AuLiCuPSe₄ [No. 82], under uniaxial strain of +1% in the [001] direction; GGA-PBEsol; strain energy per atom 0.184 meV atom⁻¹; uniaxial stress σ (positive in tension) 0.276 GPa
Mg₂In₃GaO₈ [No. 166], (112̄0) in-plane biaxial strain of -3.6%; GGA-PBEsol; strain energy per atom 25.27 meV atom⁻¹; ⟨σ∥⟩ (tension positive) -9.198 GPa
Ba₄P₂O [No. 64], (001) in-plane biaxial strain of +0.5%; GGA-PBEsol; strain energy per atom 0.270 meV atom⁻¹; ⟨σ∥⟩ (tension positive) 0.284 GPa
bismuth oxyselenide [No. 139], (110) in-plane biaxial strain of -3%; GGA-PBEsol; strain energy per atom 20.34 meV atom⁻¹; ⟨σ∥⟩ (tension positive) -6.126 GPa
cubic diamond (carbon), under uniaxial strain of +2.4% in the [111] direction; r2SCAN meta-GGA; strain energy per atom 11.56 meV atom⁻¹; uniaxial stress σ (positive in tension) 27.13 GPa
cinnabar-type mercuric selenide, (112̄0) in-plane biaxial strain of +3%; DFT-LDA; strain energy per atom 9.923 meV atom⁻¹; ⟨σ∥⟩ (tension positive) 2.094 GPa
Al₃P₂As [No. 156], under uniaxial strain of -0.75% in the [11̄00] direction; WC; strain energy per atom 0.443 meV atom⁻¹; uniaxial stress σ (positive in tension) -0.874 GPa
Fe2P-type Pd₂Ge, (0001) in-plane biaxial strain of -3%; PET-OMat-S (machine-learned potential); strain energy per atom 5.146 meV atom⁻¹; ⟨σ∥⟩ (tension positive) -2.163 GPa